Simulation summary

rock-salt YBi (Fm-3m), (110) surface, 13.2 Å film
functional: DFT-PBEsol
E_vac − EF: 3.9 eV

TiMoN (Imma), (100) surface, 8.3 Å film
functional: optB88-vdW
E_vac − EF: 3.7 eV

CoSi2, (110) film, about 9 Å thick
functional: DFT-r2SCAN
E_vac − EF: 4.9 eV

intermetallic CoNiAl2 (Pmc21), (010) slab, 4.9 Å film
functional: revPBE
E_vac − EF: 3.5 eV

BiCuSeO (P4/nmm), (100) slab, 5.8 Å film
functional: TPSS
E_vac − EF: 3.9 eV

L10 NiFe (P4/mmm), (110) surface, 7.1 Å film
functional: DFT-PBEsol
E_vac − EF: 4.4 eV

AuIn2 (Fm-3m), (111) surface, 15.1 Å film
functional: PBE+D3(BJ)
E_vac − EF: 4.0 eV

niobium molybdenum nitride NbMoN2 (P-6m2), (11-20) slab, 8.8 Å film
functional: DFT-PBE
E_vac − EF: 4.1 eV

hafnium titanium nitride HfTi2N3 (P-3m1), (10-10) slab, 7.9 Å film
functional: AM05
E_vac − EF: 3.6 eV

ordered Zr0.5Ti0.5Si2 (F222), (110) slab, 6.4 Å film
functional: DFT-PBE
E_vac − EF: 4.0 eV

SiTiN2 (R-3m), (11-20) slab, 6.9 Å film
functional: DFT-PBE
E_vac − EF: 4.1 eV

nickel (Ni), (111) slab, 4.0 Å film
functional: DFT (LDA)
E_vac − EF: 5.3 eV
experiment: work function 5.22 eV (fcc, single crystal, (111) face, thermionic emission)

intermetallic Ni3Sn4 (C2/m), (001) slab, 5.0 Å film
functional: DFT-PBE
E_vac − EF: 4.4 eV

nickel telluride Ni3Te2 (P21/m), (010) slab, 3.8 Å film
functional: DFT-PBE
E_vac − EF: 4.6 eV

manganese cobalt boride MnCoB4 (Pmm2), (110) slab, 7.1 Å film
functional: DFT-PBEsol
remark: doubtful
E_vac − EF: 5.3 eV

CsCl-type MgRh, (110) slab, 8.7 Å film
functional: DFT-PBEsol
E_vac − EF: 4.3 eV